DFT results

We ran r2SCAN, for the best-conducting or the mean polarisation on HfOsP (P6̄2m, no. 189) (wavelength: 633, thickness: 10) and found that its E_pl of the lowest plasmon mode (best-conducting or average polarization) is 22.86 eV.